DFT results

crystal & system & functional & remark & log10 of the ratio of the uptake rate on Cu(111) to that on TiO$_{2}$ at 150 °C & log10 of the ratio of the uptake rate on Cu(111) to that on TiO$_{2}$ at 250 °C \\
\hline
bare Cu(111) versus amorphous TiO2 with 4.1 OH per nm² & initial uptake of HfCl4 after the inhibitor butylphosphonic acid (100 Pa; a layer with a one-molecule gap in each cell wherever it stays), precursor at 10 Pa & transition-state theory on rev-vdW-DF2//r2SCAN+rVV10 (no better than guessing on published processes) & this method missed its lab check on sticking probabilities; first steps on ideal surfaces, not a film's selectivity; one patch of a glass that a learned potential made; this approach missed its lab check on selectivity; uptake on Cu(111) is rough; uptake on TiO2 may be too high & -13.9 & -12.1 \\